crystal  space group  functional  remark  result
TiAg3  P4/nmm  OFR2  doubtful: it includes the strain energy of another functional's geometry  formation energy -0.03 eV/atom
TiRe3S4Se4  P3m1  HISS  -  calculated band gap 0.00 eV